First-principles data

FePSe (P21/c) by r2SCAN shifted to the HSE06 gap => n∞ 4.32, electronic dielectric constant 18.7, index of refraction n for 589 nm light 4.75, long-wavelength Δn 0.132, optical anisotropy Δn (589 nm) 0.774, photon energy at which the direct absorption coefficient reaches 1 μm⁻¹ 1.21 eV
Tl3ScS3 (P21/m) by r2SCAN+rVV10 shifted to the HSE06 gap => n∞ 2.92, electronic dielectric constant 8.55, index of refraction n for 589 nm light 3.38, long-wavelength Δn 0.106, optical anisotropy Δn (589 nm) 0.166, photon energy at which the direct absorption coefficient reaches 1 μm⁻¹ 2.43 eV